Relaxed structures from a DFT study of gaseous VCl3(OSiMe3); name: trichloro(trimethylsiloxo)vanadium

They can include metastable forms and fragments. An ion may have rearranged or come apart. Learned potentials proposed many of the starting structures.

The neutral form of VCl3(OSiMe3) (3 C, 3 Cl, 9 H, 1 O, 1 Si and 1 V atoms, doublet), relaxed in ωB97X-D3(BJ):
18
pbc="F F F"
V -2.206 1.474 -0.034
Cl -3.186 -0.166 0.974
Cl -1.674 2.868 1.521
Cl -3.585 2.386 -1.392
C 0.646 -0.068 1.661
Si 0.469 -0.227 -0.179
C 1.978 0.361 -1.088
C -0.069 -1.925 -0.697
O -0.789 0.82 -0.676
H -0.282 -0.361 2.176
H 1.458 -0.722 2.019
H 0.886 0.967 1.951
H 1.826 0.32 -2.177
H 2.844 -0.274 -0.839
H 2.225 1.398 -0.812
H -1.022 -2.194 -0.215
H -0.204 -1.984 -1.788
H 0.686 -2.673 -0.404

The cation of VCl3(OSiMe3) (3 C, 3 Cl, 9 H, 1 O, 1 Si and 1 V atoms, charge +1, singlet), relaxed in ωB97X-D3(BJ):
18
pbc="F F F"
V -1.703 2.045 -0.686
Cl -1.704 3.455 0.834
Cl -0.841 2.842 -2.396
Cl -3.637 1.413 -1.088
C 0.899 -0.038 1.887
Si 0.386 -0.512 0.182
C 1.651 -0.259 -1.135
C -0.622 -2.047 0.042
O -0.824 0.78 -0.218
H 0.052 -0.063 2.589
H 1.651 -0.761 2.247
H 1.359 0.961 1.914
H 1.229 -0.405 -2.141
H 2.457 -1 -1.003
H 2.108 0.741 -1.078
H -1.458 -2.053 0.758
H -1.02 -2.183 -0.975
H 0.018 -2.916 0.268

The anion of VCl3(OSiMe3) (3 C, 3 Cl, 9 H, 1 O, 1 Si and 1 V atoms, charge -1, triplet), relaxed in ωB97X-D3(BJ):
18
pbc="F F F"
V -2.265 1.491 0.051
Cl -3.217 -0.299 1.061
Cl -1.806 3.034 1.635
Cl -3.678 2.334 -1.495
C 0.658 -0.062 1.629
Si 0.416 -0.145 -0.226
C 2.031 0.297 -1.077
C -0.072 -1.888 -0.71
O -0.725 0.917 -0.716
H -0.272 -0.344 2.147
H 1.462 -0.742 1.958
H 0.914 0.963 1.941
H 1.913 0.265 -2.173
H 2.838 -0.402 -0.796
H 2.346 1.317 -0.8
H -1.032 -2.146 -0.235
H -0.199 -1.969 -1.802
H 0.687 -2.624 -0.393

The neutral form of VCl2(OSiMe3) (3 C, 2 Cl, 9 H, 1 O, 1 Si and 1 V atoms, triplet), relaxed in ωB97X-D3(BJ):
17
pbc="F F F"
V 0.001 1.332 -2.607
Cl 1.036 2.954 -3.642
Cl -1.571 0.263 -3.682
C -1.662 -0.673 0.299
Si 0.102 -0.089 0.372
C 0.417 0.998 1.847
C 1.303 -1.506 0.282
O 0.366 0.856 -1
H -1.849 -1.246 -0.623
H -2.362 0.178 0.316
H -1.895 -1.321 1.159
H 1.45 1.378 1.844
H 0.263 0.435 2.782
H -0.266 1.862 1.855
H 1.191 -2.166 1.158
H 2.343 -1.143 0.261
H 1.132 -2.112 -0.621

The cation of VCl2(OSiMe3) (3 C, 2 Cl, 9 H, 1 O, 1 Si and 1 V atoms, charge +1, doublet), relaxed in ωB97X-D3(BJ):
17
pbc="F F F"
V -0.081 1.552 -2.489
Cl 1.736 1.545 -3.519
Cl -1.864 1.376 -3.561
C -1.504 -1.197 0.26
Si 0.004 -0.154 0.462
C -0.047 1.058 1.85
C 1.61 -1.031 0.228
O -0.066 0.919 -0.993
H -1.47 -1.793 -0.665
H -2.423 -0.59 0.26
H -1.571 -1.901 1.105
H 0.815 1.742 1.828
H -0.009 0.506 2.804
H -0.975 1.649 1.845
H 1.769 -1.722 1.073
H 2.458 -0.33 0.209
H 1.619 -1.63 -0.695

The anion of VCl2(OSiMe3) (3 C, 2 Cl, 9 H, 1 O, 1 Si and 1 V atoms, charge -1, quartet), relaxed in ωB97X-D3(BJ):
17
pbc="F F F"
V -2.762 -0.73 -0.537
Cl -3.336 -1.942 -2.43
Cl -3.033 -1.668 1.569
C 1.31 1.458 -1.071
Si 0.141 0.366 -0.072
C 0.709 -1.417 -0.248
C 0.295 0.849 1.738
O -1.379 0.558 -0.592
H 2.353 1.359 -0.723
H 1.275 1.184 -2.138
H 1.018 2.518 -0.985
H 1.758 -1.544 0.073
H 0.077 -2.078 0.368
H 0.624 -1.752 -1.295
H 0.012 1.904 1.887
H -0.386 0.226 2.341
H 1.323 0.71 2.115
